Compound; Space group; System; Theory; Remark; Result
zincblende SiC; -; tellurium-on-carbon substitution (Te_C); HSE06; "a less sure level; may be too deep"; "transition level above valence band (+2/+1) 1.87 eV; transition level below conduction band (+2/+1) 0.36 eV; transition level above valence band (+1/0) 2.17 eV; transition level below conduction band (+1/0) 0.06 eV"
monoclinic HfO2; P21/c; Nb on Hf's site next to a vacancy of O, on the O site with 4 Hf neighbours at a mean 2.20 Å, net spin 2 μB at charge -1 and 1 μB at charge -2; HISS; this method missed its lab check; "transition level above valence band (-1/-2) 6.23 eV; transition level below conduction band (-1/-2) 0.34 eV"
α-Si₃N₄; P31c; carbon-on-silicon substitution (C_Si), 6c Wyckoff site, 4 N neighbors, mean distance 1.74 Å; r2SCAN with HSE06 band edges; the host's gap may be too narrow; "transition level above valence band (0/-1) 4.40 eV; transition level below conduction band (0/-1) 1.73 eV; transition level above valence band (-1/-2) 4.93 eV; transition level below conduction band (-1/-2) 1.20 eV"